compound  system  functional  remark  result
unmodified GaN (10-10) surface  ordered monolayer of the carboxylic acid C7H5F9O2 (R-COOH → RCOO* + H*, R = 1H,1H,2H,2H-perfluorohexyl, H* on a surface anion), grafting density 2.03 molecules/nm², 1 per simulation cell  r²SCAN+rVV10 on rev-vdW-DF2 geometries  not checked against measurements  ΔE_rxn per molecule (vs uncoated surface + gas, negative if favourable) -4.38 eV
bare AlN(10-10)  ordered monolayer of the thiol C11H24S (R-SH → RS* + H*, R = undecyl, H* on a surface anion), 3.24 molecules per nm², 1 per cell  BEEF-vdW on rev-vdW-DF2 geometries  not checked against measurements  ΔE_rxn per molecule (vs uncoated surface + gas, negative if favourable) -3.57 eV
bare θ-TaN(0001), ending in Ta  ordered monolayer of the carboxylic acid C5H10O2 (R-COOH → RCOO* + ½ H2, R = butyl), grafting density 4.48 molecules/nm², 1 per simulation cell  rev-vdW-DF2  not checked against measurements; the uncoated surface has a lower, rebuilt form; a carboxylate has bent over, and binds through its carbon too  ΔE_rxn per molecule (vs uncoated surface + gas, negative if favourable) -3.36 eV; grafting energy per unit area from the vapour onto the ungrafted surface (negative = favourable) -15.1 eV/nm²
bare α-Al2O3(0001) slab  ordered monolayer of the carboxylic acid C7HF5O2 (R-COOH → RCOO* + H*, R = pentafluorophenyl, H* on a surface anion), grafting density 3.41 molecules/nm², 2 per simulation cell  rev-vdW-DF2  not checked against measurements  ΔE_rxn per molecule (vs uncoated surface + gas, negative if favourable) -2.74 eV; grafting energy per unit area from the vapour onto the ungrafted surface (negative = favourable) -9.3 eV/nm²
hydrogen-terminated silicon (111) surface with a single hydrogen atom on every outermost silicon atom  ordered monolayer of the alkene C8H7F9 (Si-H* + R-CH=CH2 → Si-CH2CH2R*, R = 1H,1H,2H,2H-perfluorohexyl), grafting density 2.23 molecules/nm², 2 per simulation cell  BEEF-vdW on rev-vdW-DF2 geometries  not checked against measurements  ΔE_rxn per molecule (vs uncoated surface + gas, negative if favourable) -1.70 eV
unmodified NiAl (110) surface  ordered monolayer of the amine C10H6F17N (R-NH2 → RNH2*, R = 1H,1H,2H,2H-perfluorodecyl), grafting density 2.47 molecules/nm², 2 per simulation cell  rev-vdW-DF2  not checked against measurements  ΔE_rxn per molecule (vs uncoated surface + gas, negative if favourable) -1.64 eV; grafting energy per unit area from the vapour onto the ungrafted surface (negative = favourable) -4.1 eV/nm²; work function of the surface without the monolayer 4.89 eV
adsorbate-free β-phase Ga2O3(010)  ordered monolayer of the amine C12H27N (R-NH2 → RNH2*, R = dodecyl), grafting density 4.37 molecules/nm², 3 per simulation cell  optB88-vdW on rev-vdW-DF2 geometries  not checked against measurements; the uncoated surface has a lower, rebuilt form; includes a rearrangement of the surface  ΔE_rxn per molecule (vs uncoated surface + gas, negative if favourable) -2.94 eV
clean Rh(111)  ordered monolayer of the phosphonic acid C12H24F3O3P (R-PO(OH)2 → RPO3H* + ½ H2, R = 12,12,12-trifluorododecyl), grafting density 4.6 molecules/nm², 2 per simulation cell  BEEF-vdW on rev-vdW-DF2 geometries  not checked against measurements  ΔE_rxn per molecule (vs uncoated surface + gas, negative if favourable) -1.75 eV; work function of the surface without the monolayer 5.36 eV
bare rutile TiO2(110)  ordered monolayer of the carboxylic acid C9H18O2 (R-COOH → RCOO* + H*, R = octyl, H* on a surface anion), grafting density 5.23 molecules/nm², 2 per simulation cell  optB88-vdW on rev-vdW-DF2 geometries  not checked against measurements; sensitive to the slab's thickness; not every molecule is bonded to the surface; protons moved, so the layer isn't quite the equation's product  ΔE_rxn per molecule (vs uncoated surface + gas, negative if favourable) -2.32 eV
unmodified RuAl (110) surface  ordered monolayer of the alkyne C8H6 (R-C≡CH → RCC* + ½ H2, R = phenyl), grafting density 3.99 molecules/nm², 2 per simulation cell  optB88-vdW on rev-vdW-DF2 geometries  not checked against measurements; r2SCAN+rVV10's magnetism here may be an artefact  ΔE_rxn per molecule (vs uncoated surface + gas, negative if favourable) -2.55 eV
bare CoSi2(111), ending in a Si-Co-Si trilayer  ordered monolayer of the amine C8H19N (R-NH2 → RNH2*, R = octyl), grafting density 5.47 molecules/nm², 2 per simulation cell  optB88-vdW on rev-vdW-DF2 geometries  not checked against measurements; not every molecule is bonded to the surface  ΔE_rxn per molecule (vs uncoated surface + gas, negative if favourable) -1.14 eV
bare rutile SnO2(110)  ordered monolayer of the thiol C6H6S (R-SH → RS* + H*, R = phenyl, H* on a surface anion), 4.66 molecules per nm², 2 per cell  BEEF-vdW on rev-vdW-DF2 geometries  not checked against measurements; sensitive to the slab's thickness  ΔE_rxn per molecule (vs uncoated surface + gas, negative if favourable) -0.96 eV
bare tetragonal SrTiO3(001), SrO-ended  ordered monolayer of the alcohol C10H5F17O (R-OH → RO* + H*, R = 1H,1H,2H,2H-perfluorodecyl, H* on a surface anion), 1.65 molecules per nm², 1 per cell  rev-vdW-DF2  not checked against measurements  ΔE_rxn per molecule (vs uncoated surface + gas, negative if favourable) -2.25 eV; grafting energy per unit area from the vapour onto the ungrafted surface (negative = favourable) -3.7 eV/nm²
clean Pd(111)  ordered monolayer of the phosphonic acid C18H39O3P (R-PO(OH)2 → RPO3H* + ½ H2, R = octadecyl), grafting density 4.36 molecules/nm², 2 per simulation cell  rev-vdW-DF2  not checked against measurements; r2SCAN+rVV10's magnetism here may be an artefact; without spin, though the layer may be magnetic  ΔE_rxn per molecule (vs uncoated surface + gas, negative if favourable) -2.40 eV; grafting energy per unit area from the vapour onto the ungrafted surface (negative = favourable) -10.4 eV/nm²
clean Ni(111)  ordered monolayer of C6H6O (R-OH → RO* + ½ H2, R = phenyl), grafting density 4.81 molecules/nm², 2 per simulation cell  rev-vdW-DF2  not checked against measurements  ΔE_rxn per molecule (vs uncoated surface + gas, negative if favourable) -0.81 eV; grafting energy per unit area from the vapour onto the ungrafted surface (negative = favourable) -3.9 eV/nm²; work function of the surface without the monolayer 5.37 eV
bare Ta(110)  ordered monolayer of the thiol C12H10S (R-SH → RS* + ½ H2, R = biphenyl-4-yl), 4.35 molecules per nm², 2 per cell  optB88-vdW on rev-vdW-DF2 geometries  not checked against measurements  ΔE_rxn per molecule (vs uncoated surface + gas, negative if favourable) -3.55 eV
bare Co(0001)  ordered monolayer of the phosphonic acid C12H24F3O3P (R-PO(OH)2 → RPO3H* + ½ H2, R = 12,12,12-trifluorododecyl), 3.81 molecules per nm², 1 per cell  optB88-vdW on rev-vdW-DF2 geometries  not checked against measurements  ΔE_rxn per molecule (vs uncoated surface + gas, negative if favourable) -3.12 eV
unmodified ZrN (100) surface  ordered monolayer of the thiol C8H18S (R-SH → RS* + ½ H2, R = octyl), grafting density 3.18 molecules/nm², 1 per simulation cell  rev-vdW-DF2  not checked against measurements  ΔE_rxn per molecule (vs uncoated surface + gas, negative if favourable) -2.46 eV; grafting energy per unit area from the vapour onto the ungrafted surface (negative = favourable) -7.8 eV/nm²; work function of the surface without the monolayer 2.73 eV
clean Pt(111)  ordered monolayer of the alcohol C8H18O (R-OH → RO* + ½ H2, R = octyl), grafting density 5 molecules/nm², 1 per simulation cell  rev-vdW-DF2  not checked against measurements  ΔE_rxn per molecule (vs uncoated surface + gas, negative if favourable) -0.22 eV; grafting energy per unit area from the vapour onto the ungrafted surface (negative = favourable) -1.1 eV/nm²; work function of the surface without the monolayer 5.99 eV
clean Ir(111)  ordered monolayer of the phosphonic acid C6H7O3P (R-PO(OH)2 → RPO3* + H2, R = phenyl), grafting density 4.49 molecules/nm², 2 per simulation cell  rev-vdW-DF2  not checked against measurements; a thicker slab probably binds a little more strongly  ΔE_rxn per molecule (vs uncoated surface + gas, negative if favourable) -1.26 eV; grafting energy per unit area from the vapour onto the ungrafted surface (negative = favourable) -5.7 eV/nm²
unmodified TiN (100) surface  ordered monolayer of C6H6O (R-OH → RO* + ½ H2, R = phenyl), grafting density 3.2 molecules/nm², 2 per simulation cell  optB88-vdW on rev-vdW-DF2 geometries  not checked against measurements; a ring has leant over, and binds through its carbons  ΔE_rxn per molecule (vs uncoated surface + gas, negative if favourable) -2.05 eV
bare hexagonal La2O3(0001)  ordered monolayer of the carboxylic acid C9H18O2 (R-COOH → RCOO* + H*, R = octyl, H* on a surface anion), 2.99 molecules per nm², 2 per cell  rev-vdW-DF2  not checked against measurements; includes a rearrangement of the surface  ΔE_rxn per molecule (vs uncoated surface + gas, negative if favourable) -2.38 eV; grafting energy per unit area from the vapour onto the ungrafted surface (negative = favourable) -7.1 eV/nm²
unpassivated (10-10) face of wurtzite ZnO  ordered monolayer of the thiol C12H10S (R-SH → RS* + H*, R = biphenyl-4-yl, H* on a surface anion), grafting density 3.98 molecules/nm², 2 per simulation cell  r²SCAN+rVV10 on rev-vdW-DF2 geometries  not checked against measurements  ΔE_rxn per molecule (vs uncoated surface + gas, negative if favourable) -2.73 eV
bare Ag(111)  ordered monolayer of the carboxylic acid C8H8O2 (R-COOH → RCOO* + ½ H2, R = benzyl), 4.63 molecules per nm², 2 per cell  rev-vdW-DF2  not checked against measurements  ΔE_rxn per molecule (vs uncoated surface + gas, negative if favourable) -0.65 eV; grafting energy per unit area from the vapour onto the ungrafted surface (negative = favourable) -3.0 eV/nm²; work function of the surface without the monolayer 4.78 eV